Computed values

Ba2CuGeSi2 (space group Fmmm, orthorhombic), neutral Ge vacancy (VGe), 24-atom cell, from the pure elements
functional: DFT (r2SCAN)
formation enthalpy: 2.3 eV

Ti3MoAl2 (space group P-3m1, trigonal), neutral Al vacancy (VAl), 54-atom cell, from the pure elements
functional: DFT (r2SCAN)
formation enthalpy: 2.9 eV